Computed values

Within r2SCAN+rVV10, monoclinic CuYKSe3 (P21/m) is found to have a nearest-neighbour Cu–Se distance of 2.41 Å, a nearest-neighbour Y–Se distance of 2.83 Å and a nearest-neighbour K–Se distance of 3.27 Å.

Within DFT-r2SCAN, orthorhombic Zn5Pt4Mn (Pmma) is found to have a density of states at the Fermi level with spin-orbit coupling of 0.34 per eV per atom and a binding energy per atom relative to free atoms (SOC included) of 3.59 eV per atom.